With r2SCAN+SOC, we obtain for Ti4PtCu (space group P4/mmm) a DOS near E<sub>F</sub> (about ±0.2 eV) of 0.654 states/eV per atom. With r2SCAN+SOC, we obtain for TaZr<sub>3</sub>C<sub>4</sub> (space group Pm-3m, #221) (lattice parameters set to TaTi<sub>3</sub>C<sub>4</sub> values) a DOS near E<sub>F</sub> (about ±0.2 eV) of 0.188 states/eV per atom. Calculations on SrPdSb (space group P-6m2, #187) with r2SCAN-L yield a DOS near E<sub>F</sub> (about ±0.2 eV) of 0.534 states/eV per atom and a mean magnitude of the group velocity on the Fermi surface of 5.709 10⁵ m/s. Calculations on TaNbMoSi6 (space group P2, monoclinic) with r2SCAN+SOC yield a DOS near E<sub>F</sub> (about ±0.2 eV) of 0.281 states/eV per atom. With optPBE-vdW, we obtain for ZrNbP<sub>2</sub> (space group R3m, #160) a DOS near E<sub>F</sub> (about ±0.2 eV) of 0.625 states/eV per atom and a mean magnitude of the group velocity on the Fermi surface of 3.763 10⁵ m/s. Calculations on NiRh<sub>4</sub>Al<sub>5</sub> (space group P4/m, #83) with PBEsol yield a DOS near E<sub>F</sub> (about ±0.2 eV) of 0.414 states/eV per atom. With LDA, we obtain for Ca<sub>4</sub>AuCu (space group I422, #97) ((001) in-plane biaxial strain of -2%) a DOS near E<sub>F</sub> (about ±0.2 eV) of 0.740 states/eV per atom. Calculations on Mn<sub>5</sub>Fe (space group P-62m, #189) (+3.38% shear, axes [11-20] and [1-100]) with HSE06 yield a DOS near E<sub>F</sub> (about ±0.2 eV) of 0.797 states/eV per atom, an energy difference ΔE with respect to the unstrained lattice of 2.278 meV/atom and a shear stress component of 2.858 GPa.